Simulation summary

AlP (F-43m) with a substitutional sulfur concentration of 1.5×10²¹ cm⁻³ (6.25% of the phosphorus sublattice), neutral dopants on a regular lattice, r2SCAN cell of the dopant-free crystal, SOC off; HSE06 on r2SCAN geometries (remark: this method missed its lab check); calculated ΔE_g on doping (host-like band edges) 0.004 eV
InGaZnO₄ in the R3m structure with 25% Sb occupancy of the Ga positions (dopant density 3.1×10²¹ cm⁻³), crystal with separate Ga and Zn layers, neutral dopants in a periodic supercell, undoped r2SCAN lattice parameters, C_s site symmetry, without SOC; HSE06 on r2SCAN geometries (remark: not checked against measurements; other states lie between the host-like edges); calculated ΔE_g on doping (host-like band edges) 0.924 eV; calculated minimum filled-to-empty band gap E_gap of the doped material across the Brillouin-zone sampling points 3.272 eV